Simulation summary

Crystal; Case; Functional; Wiberg bond order between the central Zr and the leaving O; Intrinsic atomic orbital (IAO) charge on the Zr center [e]; Partial charge on the leaving oxygen from intrinsic atomic orbital analysis [e]
second intermediate formed when F⁻ cleaves the Zr-O bond of Zr(OH)F2-OZr(OH)3 (cluster model of ZrO2) in water; "3 further explicit waters, etchant at 1 mol/L, a path on which the metal first binds the new group; at this point: with the bond whole and a new group other than water on the metal"; ωB97M-V/SMD//B3LYP-D4; 0.45; 1.82; -0.84
INT3 species formed when aqueous HF2⁻ cleaves the Zr-O bond of the ZrO2 cluster model Zr(OH)3-OZr(OH)3; "2 further explicit waters, etchant at 1 mol/L, a path on which the metal first binds the new group; at this point: with the bond whole and a new group other than water on the metal"; ωB97M-V/SMD//B3LYP-D4; 0.41; 1.77; -0.84
fourth transition structure for aqueous-phase cleavage of Zr-O in Zr(OH)3-OZr(OH)3 by H3PO4, as a cluster model of ZrO2; "2 further explicit waters, etchant at 1 mol/L, a path on which the metal first binds the new group; at this point: Zr-O breaks"; ωB97M-V/SMD//B3LYP-D4; 0.05; 1.77; -0.80